Task: estimate the binary-encounter-Bethe (BEB) theory on G0W0 levels//ωB97X-D3(BJ) result for gaseous HfCp(OH)2 (name: (cyclopentadienyl)dihydroxohafnium) (remark: not checked against measurements).
Answer: Maxwellian EII rate coefficient at kT_e = 2 eV 1.9e-15 m³/s, Maxwellian EII rate coefficient at kT_e = 3 eV 9e-15 m³/s, Maxwellian EII rate coefficient at kT_e = 5 eV 4.1e-14 m³/s and Maxwellian EII rate coefficient at kT_e = 10 eV 1.7e-13 m³/s

Task: estimate the LC-ωPBE-D3(BJ)/SMD//B3LYP-D4 result for the aqueous oxidation of the Si-Si bond of Si(AsH2)(SiH3)(OH)-SiH3 (a cluster model of silicon with arsenic) by H2O2 (reactants plus 3 explicit H2O, etchant conc. 1 M, multistep oxidative route) (remark: this method missed its lab check).
Answer: Gibbs energy change from the separated reactants to the first intermediate (adduct) at 25 °C 88.9 kJ mol⁻¹, G_rel of intermediate 2 (adduct, 25 °C, reference: reactants at infinite separation) 81.8 kJ mol⁻¹ and Gibbs energy of the third transition state relative to the separated reactants (Si-O forms, Si-Si breaks, O-O breaks and 3 H transfers, 25 °C) 110.7 kJ/mol

Q: What does r²SCAN on r²SCAN+rVV10 geometries give for an N atom (in C4H13N2Si; bonded to 2 C and Si; accepting an H bond from N; one of 2 alike) of the adsorbed product of the step N-H* + SiH(NMe2)3 → N-SiH(NMe2)2* + HNMe2 on TiN(111) with a complete NH monolayer at the would-be N positions (adsorbed at a surface density of 1.08 × 10¹⁴ per cm²) (remark: an idealized termination; the product may have lower forms)?
A: The Bader atomic charge q(N) in the electronic ground state is -1.50 e and the spread of the N 1s initial-state shifts across like atoms (highest minus lowest) is 0.12 eV.

Q: What does optB88-vdW//rev-vdW-DF2 give for the reaction Ni(CH3N(CH2)CH2CH2N(CH3)CH3)* → Ni* + CH3N(CH2)CH2CH2N(CH3)CH3* on Al-terminated NiAl(100) (remark: this method puts whole depositions too far uphill)?
A: The energy of reaction with all species adsorbed separately is 0.30 eV.